One H2O molecule in a-GeS2 (at one cell's bottleneck, centred 2.97 Å from the nearest atom of the undisturbed glass, closest contact H to S 2.76 Å) was studied in rev-vdW-DF2 on r²SCAN+rVV10 geometries (remark: not checked against measurements; a learned potential made the glass; what the saddle joins is unconfirmed; the top is approximate, as no saddle converged), where its gas permeation barrier, taken as the maximum insertion energy along the easiest path through the glass with respect to the free gas equals -0.08 eV and its percolation barrier for diffusion through the glass, measured from the deepest site equals 0.41 eV.
Within r²SCAN+rVV10, one triplet O2 molecule in a-Na2Si2O5 (remark: not checked against measurements; a learned potential made the glass; the search can miss sites where the gas takes an electron or reacts; in some cells a lower path may be missing, or one of the path's saddles is unconfirmed, so the barrier may be too low) is found to have a permeation energy barrier ΔE_perm (top of the easiest pathway through the glass, with the free gas as zero), median value for 5 cells of 1.20 eV, a zero-point-corrected permeation barrier (maximum along the most favorable pathway through the glass, referenced to the isolated gas-phase species, median of 5 simulation cells) of 1.25 eV, a diffusion energy barrier ΔE_diff (top of the easiest pathway through the glass, with the lowest-energy site as zero), median value for 5 cells of 1.25 eV and a ZPVE-corrected diffusion energy barrier (top of the easiest percolation path through the glass, lowest-energy site taken as zero, median over 5 cells) of 1.26 eV.
One Ar atom in a-MgSiO3 (at one cell's bottleneck, in a ring of 3 Mg, 3 Si and 6 O atoms, centred 2.03 Å from the nearest atom of the undisturbed glass, closest contact Ar to O 2.60 Å) was studied in r²SCAN on r²SCAN+rVV10 geometries (remark: not checked against measurements; a learned potential made the glass; bonds of the glass change; one of the path's saddles is unconfirmed, so the barrier may be too low; a lower path may be missing), where its gas permeation barrier, taken as the maximum insertion energy along the easiest path through the glass with respect to the free gas equals 4.18 eV and its percolation barrier for diffusion through the glass, measured from the deepest site equals 3.64 eV.
One Kr atom in a-MgAl2O4 (at one cell's bottleneck, in a ring of 5 Al and 5 O atoms, centred 1.59 Å from the nearest atom of the undisturbed glass, closest contact Kr to O 2.54 Å) was studied in r²SCAN on r²SCAN+rVV10 geometries (remark: not checked against measurements; a learned potential made the glass; bonds of the glass change; a lower path may be missing; the top is approximate, as no saddle converged), where its gas permeation barrier, taken as the maximum insertion energy along the easiest path through the glass with respect to the free gas equals 5.55 eV and its percolation barrier for diffusion through the glass, measured from the deepest site equals 4.02 eV.